According to HSE06+SOC, SrBiO<sub>3</sub> (No. 15) has an undoped Seebeck coefficient at 900 K in the density-of-states scattering model of -693 μV/K. According to r2SCAN+SOC, ScAlCO (No. 166) (remark: The undoped crystal's own electrons and holes change the coefficient by 10 μV/K or more up to 10¹⁸ per cm³ at 600 K and up to 10¹⁹ at 900 K, and the second set's often at heavier doping and lower temperature too. Those values hang on the gap, and on giving electrons and holes the same relaxation time. r2SCAN usually makes a gap too narrow. HSE06 gives these bands a gap of 1.18 eV) has an undoped Seebeck coefficient at 300 K in the density-of-states scattering model of -46 μV/K, an undoped Seebeck coefficient at 600 K in the density-of-states scattering model of 92 μV/K and an undoped Seebeck coefficient at 900 K in the density-of-states scattering model of 118 μV/K. At the r2SCAN+SOC level, Pt<sub>2</sub>CuIn (No. 123) (remark: The undoped crystal's own electrons and holes change the coefficient by 10 μV/K or more up to 10²¹ per cm³ at 300 K, up to 10²¹ at 600 K and up to 10²¹ at 900 K, and the second set's often at heavier doping and lower temperature too. Those values hang on the overlap, and on giving electrons and holes the same relaxation time) shows an undoped Seebeck coefficient at 300 K in the density-of-states scattering model of 1 μV/K, an undoped Seebeck coefficient at 600 K in the density-of-states scattering model of 1 μV/K and an undoped Seebeck coefficient at 900 K in the density-of-states scattering model of -2 μV/K. According to r2SCAN+SOC, Bi<sub>2</sub>Sn<sub>4</sub>Se<sub>7</sub> (No. 12) (remark: The undoped crystal's own electrons and holes change the coefficient by 10 μV/K or more up to 10²⁰ per cm³ at 300 K, up to 10²⁰ at 600 K and up to 10²¹ at 900 K, and the second set's often at heavier doping and lower temperature too. Those values, of which some even have their sign reversed, hang on the overlap, and on giving electrons and holes the same relaxation time. r2SCAN can close a real gap. HSE06 gives these bands no gap) has an undoped Seebeck coefficient at 300 K in the density-of-states scattering model of -31 μV/K, an undoped Seebeck coefficient at 600 K in the density-of-states scattering model of -36 μV/K and an undoped Seebeck coefficient at 900 K in the density-of-states scattering model of -39 μV/K. According to HSE06+SOC, scandium sesquitelluride (Sc<sub>2</sub>Te<sub>3</sub>) (No. 12) has an undoped Seebeck coefficient at 300 K in the density-of-states scattering model of 325 μV/K, an undoped Seebeck coefficient at 600 K in the density-of-states scattering model of 188 μV/K and an undoped Seebeck coefficient at 900 K in the density-of-states scattering model of 140 μV/K. According to HSE06+SOC, CoSc<sub>7</sub>Br<sub>12</sub> (No. 148) (remark: The electrons are so heavy that they may hop rather than move in bands, which the calculation assumes) has an undoped Seebeck coefficient at 300 K in the density-of-states scattering model of 636 μV/K, an undoped Seebeck coefficient at 600 K in the density-of-states scattering model of 363 μV/K and an undoped Seebeck coefficient at 900 K in the density-of-states scattering model of 278 μV/K. At the r2SCAN+SOC level, La<sub>2</sub>AuAs<sub>2</sub>O (No. 12) (remark: The undoped crystal's own electrons and holes change the coefficient by 10 μV/K or more up to 10¹⁹ per cm³ at 300 K, up to 10²⁰ at 600 K and up to 10²⁰ at 900 K, and the second set's often at heavier doping and lower temperature too. Those values, of which some even have their sign reversed, hang on the gap, and on giving electrons and holes the same relaxation time. r2SCAN usually makes a gap too narrow. HSE06 gives these bands a gap of 0.27 eV) shows an undoped Seebeck coefficient at 300 K in the density-of-states scattering model of 23 μV/K, an undoped Seebeck coefficient at 600 K in the density-of-states scattering model of 83 μV/K and an undoped Seebeck coefficient at 900 K in the density-of-states scattering model of 98 μV/K. At the r2SCAN+SOC level, Al<sub>4</sub>SiC<sub>4</sub> (No. 186) shows an undoped Seebeck coefficient at 900 K in the density-of-states scattering model of -818 μV/K. According to r2SCAN+SOC, LuBiO<sub>4</sub> (No. 14) (remark: The undoped crystal's own electrons and holes change the coefficient by 10 μV/K or more up to 10¹⁹ per cm³ at 900 K, and the second set's often at heavier doping and lower temperature too. Those values, of which some even have their sign reversed, hang on the gap, and on giving electrons and holes the same relaxation time. r2SCAN usually makes a gap too narrow. HSE06 gives these bands a gap of 2.15 eV; The holes are so heavy that they may hop rather than move in bands, which the calculation assumes) has an undoped Seebeck coefficient at 900 K in the density-of-states scattering model of -564 μV/K. At the r2SCAN+SOC level, HfS2 (Fd-3m) (remark: The undoped crystal's own electrons and holes change the coefficient by 10 μV/K or more up to 10¹⁸ per cm³ at 900 K, and the second set's often at heavier doping and lower temperature too. Those values hang on the gap, and on giving electrons and holes the same relaxation time. r2SCAN usually makes a gap too narrow. HSE06 gives these bands a gap of 1.37 eV) shows an undoped Seebeck coefficient at 600 K in the density-of-states scattering model of -700 μV/K and an undoped Seebeck coefficient at 900 K in the density-of-states scattering model of -491 μV/K. According to r2SCAN+SOC, BaCa<sub>2</sub>BiAs (No. 99) has an undoped Seebeck coefficient at 900 K in the density-of-states scattering model of -725 μV/K. At the r2SCAN+SOC level, Ba<sub>5</sub>P<sub>4</sub> (No. 64) (remark: The undoped crystal's own electrons and holes change the coefficient by 10 μV/K or more up to 10¹⁸ per cm³ at 900 K, and the second set's often at heavier doping and lower temperature too. Those values hang on the gap, and on giving electrons and holes the same relaxation time. r2SCAN usually makes a gap too narrow. HSE06 gives these bands a gap of 1.52 eV) shows an undoped Seebeck coefficient at 600 K in the density-of-states scattering model of 873 μV/K and an undoped Seebeck coefficient at 900 K in the density-of-states scattering model of 529 μV/K. According to r2SCAN+SOC, AgZnGaS3 (Cm) has an undoped Seebeck coefficient at 900 K in the density-of-states scattering model of -688 μV/K. At the HSE06+SOC level, Sr<sub>2</sub>CaBN<sub>3</sub> (No. 123) shows an undoped Seebeck coefficient at 900 K in the density-of-states scattering model of -911 μV/K. According to r2SCAN+SOC, chalcopyrite silver gallium ditelluride (remark: The undoped crystal's own electrons and holes change the coefficient by 10 μV/K or more up to 10¹⁸ per cm³ at 900 K, and the second set's often at heavier doping and lower temperature too. Those values hang on the gap, and on giving electrons and holes the same relaxation time. r2SCAN usually makes a gap too narrow. HSE06 gives these bands a gap of 1.05 eV) has an undoped Seebeck coefficient at 600 K in the density-of-states scattering model of -528 μV/K and an undoped Seebeck coefficient at 900 K in the density-of-states scattering model of -352 μV/K. At the r2SCAN+SOC level, hexagonal tungsten silicide (No. 180) (remark: The undoped crystal's own electrons and holes change the coefficient by 10 μV/K or more up to 10¹⁹ per cm³ at 300 K, up to 10²⁰ at 600 K and up to 10²⁰ at 900 K, and the second set's often at heavier doping and lower temperature too. Those values, of which some even have their sign reversed, hang on the gap, and on giving electrons and holes the same relaxation time. HSE06 gives these bands a gap of 0.41 eV) shows an undoped Seebeck coefficient at 300 K in the density-of-states scattering model of -65 μV/K, an undoped Seebeck coefficient at 600 K in the density-of-states scattering model of -16 μV/K and an undoped Seebeck coefficient at 900 K in the density-of-states scattering model of 22 μV/K.